Calculated properties

r²SCAN gives ScAl19N18 (P3m1) a mass density of 3.22 g/cm³, an energy relative to competing phases of 61 meV per atom, a cohesive energy Ec of 5.69 eV/atom and an electronic DOS g(EF) of 0.04 per eV per atom.

Boltzmann equation in r2SCAN+U gives ZnFeO2 (P4_2/mmc) (temperature: 300) a mean relative phonon linewidth at 300 K (r2SCAN+U) of 1.4 % and a relative contribution of phonon coherences to the lattice thermal conductivity at 300 K (BTE, r2SCAN+U) of 1.80 %.

DD-r2SCANH predicts that zinc blende BP has a calculated Eg of 1.99 eV. When it is measured, the band gap is 2.1 eV (indirect).

r²SCAN gives the (20-1) surface of Lu2W3O12 (Pm) a surface energy γ of 0.38 J m⁻².

r2SCAN+rVV10 gives HgZn2Al2 (Immm) a Drude plasma frequency for E ∥ a of 8.06 eV, a b-axis plasma frequency of 10.21 eV, a c-axis plasma frequency of 10.03 eV and a largest principal value of the plasma frequency tensor of 10.21 eV.

r²SCAN predicts that the (111) surface of Cu2HgTiS4 (P-42m) has a surface energy γ of 0.44 J m⁻².

r²SCAN predicts that Pd2CuBe3 (P4/mmm) has a spin polarization P of the electric current (P < 0 for minority spin) of 0.00 %, a minimum directional plasma frequency of 7.06 eV, a largest principal value of the plasma frequency tensor of 7.69 eV, a resistivity–MFP product of 9.1 10⁻¹⁶ Ω m², a best-axis ρλ product of 8.0 10⁻¹⁶ Ω m² and a resistivity–mean free path product along the least favorable axis of 9.8 10⁻¹⁶ Ω m².

HSE06 predicts that BeB2S4 (I-4) has a calculated Eg of 3.30 eV.

r2SCAN+rVV10 gives RbNbO3 (P4mm) a magnetic moment per atom of 0.00 μB/atom.

r²SCAN predicts that the (114) surface of Cu4Au2Be2Te3 (P-4m2) has a workfunction of 4.61 eV.

Boltzmann equation in PET-MAD, on a structure that the potential relaxed and DFT didn't gives Mg4CdZnAs4 (I41cd) (temperature: 300) a mean lattice thermal conductivity κL at 300 K (BTE, machine learning potential) of 0.85 W/(m·K), a lattice thermal conductivity (LTC) along the highest-LTC direction, MLFF-based BTE, 300 K of 0.90 W/(m·K), a lowest directional lattice thermal conductivity at 300 K from the Boltzmann transport equation with a machine-learning interatomic potential of 0.76 W/(m·K), a κL,max/κL,min at 300 K (MLIP, BTE) of 1.18, an average isotopically pure lattice thermal conductivity at 300 K (BTE, machine-learning potential) of 0.85 W/(m·K) and a mean ratio of phonon linewidth to phonon frequency at 300 K from the Boltzmann equation with MLIP force constants of 3.47 %.

Boltzmann equation in PET-MAD, on a structure that the potential relaxed and DFT didn't gives Y5Bi2O6F9 (C2) (temperature: 300) a mean lattice thermal conductivity κL at 300 K (BTE, machine learning potential) of 1.41 W/(m·K), an average isotopically pure lattice thermal conductivity at 300 K (BTE, machine-learning potential) of 1.41 W/(m·K), a mean ratio of phonon linewidth to phonon frequency at 300 K from the Boltzmann equation with MLIP force constants of 5.40 %, a wave-like tunneling fraction of κL at 300 K from the Boltzmann transport equation with a machine learning potential of 56.59 %, a four-phonon scattering fraction for heat-carrying phonons at 300 K (BTE, MLIP) of 7.5 % and a phonon mean free path at 50% cumulative lattice thermal conductivity at 300 K (BTE, machine-learning potential) of 8.2 nm.

r²SCAN predicts that Ag3GaAl4 (R-3m) has a magnetic moment per atom of 0.00 μB/atom.

r2SCAN+U predicts that HfVO3 (Cmcm) has a thermal-conductivity-weighted median phonon mean free path Λ50 at 300 K (Boltzmann transport, r2SCAN with Hubbard U) of 80.4 nm and a Γ_4ph/Γ_total of heat-carrying phonons at 300 K (r2SCAN+U, BTE) of 3.0 %.

r²SCAN predicts that Cr2Al4SiB2 (Cmmm) has a formation energy from the elements of -0.11 eV/atom.

Boltzmann equation in r2SCAN+rVV10 gives Al7Sn2GeSiSb7 (P3m1) a κL,max/κL,min at 300 K (r2SCAN, BTE) of 1.65, a lattice thermal conductivity along the least conductive direction at 300 K (BTE, r2SCAN) of 22.02 W/(m·K), a mean fractional phonon linewidth at T = 300 K from r²SCAN Boltzmann transport calculations of 0.32 % and a mean phonon thermal conductivity κph at 300 K calculated using r2SCAN with van der Waals corrections of 31.6 W/(m·K).

r2SCAN+rVV10 predicts that the (001) surface of Sn5Te4Se (I4/m) has a surface energy γ of 0.32 J m⁻².

r2SCAN+U gives MgMoO4 (I4_132) a shear elastic modulus of 32 GPa and a Young's modulus E of 81 GPa.

r²SCAN gives TiNb2Cu (P4/nmm) a phonon-limited resistivity at 300 K along the most conductive direction (r2SCAN) of 36.35 μΩ-cm, a ratio of the largest to the smallest principal resistivity calculated with r2SCAN of 4.00, a phonon contribution to the resistivity at 77 K (Ziman formula, r2SCAN meta-GGA) of 7.99 μΩ-cm, a temperature coefficient of the phonon-limited resistivity at 300 K in r2SCAN of 0.359 % per K, a r2SCAN Drude scattering time τ at 300 K of 3.6 fs and a ħω_p (r²SCAN) of 5.26 eV.

r2SCAN+U gives Nd3Ni2TaO9 (P2_1/c) (remark: without scattering by spins) a κl,avg (300 K, isotopically pure, BTE, r²SCAN+U) of 3.13 W/(m·K).

r²SCAN gives ZnSnN2 (Pmc2_1) a magnetic moment per atom of 0.00 μB/atom.

G0W0 from r2SCAN (with r2SCAN's spin-orbit coupling added) predicts that MgZn2N2 (P-3m1) has a calculated minimum direct band gap (G0W0+SOC) of 1.54 eV and a calculated direct QP gap minus fundamental QP gap (G_0W_0, SOC included) of 0.00 eV.

r²SCAN predicts that LiGaAl2O5 (Ima2) has a bulk modulus B0 of 125 GPa.

r2SCAN+rVV10 gives GaSn2Ge2 (I-4) a Drude plasma frequency for E ∥ a of 4.05 eV, a b-axis plasma frequency of 4.05 eV, a c-axis plasma frequency of 4.31 eV and a largest principal value of the plasma frequency tensor of 4.31 eV.

r2SCAN+rVV10 gives the (10-10) surface of CsMo3S3 (P63/m) a surface energy γ of 0.29 J m⁻².

isotropic Eliashberg theory in r2SCAN predicts that NbMoN (I4_1md) (spin-orbit: if heavy) has a superconducting critical temperature Tc from the isotropic Eliashberg equations of 1.3 K.

r²SCAN predicts that NaSc2Se3 (P-3m1) has a formation energy from the elements of -1.84 eV/atom.

r2SCAN+rVV10 predicts that Hg2SiSe4 (I-42m) has a formation energy from the elements of -0.35 eV/atom.

r2SCAN with the gap of HSE06, with independent particles gives Ni2FeS3 (P-62m) a k_film(193 nm) of 1.38 and a film refractive index at 193 nm of 2.41.

r²SCAN gives CdZnTeSe (R3m) a cell volume per atom of 28.7 A^3/atom.

r²SCAN predicts that Sc3O4F (Cmcm) has a cell volume per atom of 13.5 A^3/atom.

AMSET without the carriers' screening of phonons (r2SCAN's bands fitted to HSE06's, with spin-orbit coupling) predicts that MgAs2Te4 (R-3m) (temperature: 300, bands: hse06, carriers: electrons, doping: 19) has an n-type Seebeck coefficient S (10¹⁹ cm⁻³, 300 K, AMSET) of -264 uV/K, an AMSET-calculated power factor (PF) at 300 K, maximised over electron concentration of 62.1 μW/(cm K²), an n-type PF_max at 300 K (AMSET, best axis) of 64.5 μW/(cm K²), a thermoelectric power factor (PF) anisotropy ratio, best/worst axis, with electron doping optimised for the best axis (AMSET, T = 300 K) of 1.1 and a maximum n-type thermoelectric figure of merit at 300 K for an assumed κL of 0.84.